Simulation summary

| Compound | Symmetry | Theory | Valence energy difference E(3+) − E(2+) [eV per ion] | (V_divalent − V_trivalent)/V_divalent [%] |
|---|---|---|---|---|
| hexagonal CaEuNH | P63mc | r²SCAN+U | 0.37 | 6.0 |
| trigonal Eu2NH2 | P-3m1 | r²SCAN+U | -0.72 | 19.1 |
| EuIrCu | Imma | r²SCAN+U | 0.29 | 3.7 |
| tetragonal EuRhAsH | P4/nmm | r²SCAN+U | 0.69 | 10.6 |
| SmGa2Al2 | I4/mmm | r²SCAN+U | -0.19 | 5.3 |
| orthorhombic EuIrZn2 | Cmcm | r²SCAN+U | 0.42 | 10.1 |
| Eu2CuAl4Ge2 | I4/mmm | r²SCAN+U | 0.81 | 5.7 |
| tetragonal EuFeO2 | P4/mmm | r²SCAN+U | 0.71 | 7.5 |
| hexagonal EuCuP | P63/mmc | r²SCAN+U | 0.65 | 9.2 |
| trigonal Ca2EuO3 | P-3m1 | r²SCAN+U | 0.98 | 4.3 |
| tetragonal Eu3In2C2 | I4/mmm | r²SCAN+U | 0.68 | 13.9 |
| trigonal Eu2O2S | P-3m1 | r²SCAN+U | -2.17 | 10.1 |
| orthorhombic Eu2RhIr | Amm2 | r²SCAN+U | 0.18 | 16.6 |
| tetragonal Rb2Eu2OTe2 | I4/mmm | r²SCAN+U | 1.41 | 5.5 |
| orthorhombic LiEu2RhN2 | Pmmm | r²SCAN+U | 0.15 | 8.9 |
| rhombohedral CaEu4N3 | R-3m | r²SCAN+U | 0.19 | 9.5 |
| trigonal EuZn2P2 | P-3m1 | r²SCAN+U | 1.30 | 5.5 |
| orthorhombic EuRhGa2 | Cmcm | r²SCAN+U | 0.43 | 9.0 |
| Eu2SbAs | R-3m | r²SCAN+U | -0.10 | 11.6 |
| orthorhombic Yb2NiH | Cmcm | r²SCAN+U | 0.18 | 11.0 |
| tetragonal Ba2Eu2Sb2O | I4/mmm | r²SCAN+U | 1.26 | 5.7 |
| monoclinic CaEu3N2H2 | Cm | r²SCAN+U | 0.51 | 10.5 |
| cubic Sm3CBi | Pm-3m | r²SCAN+U | -0.49 | 11.4 |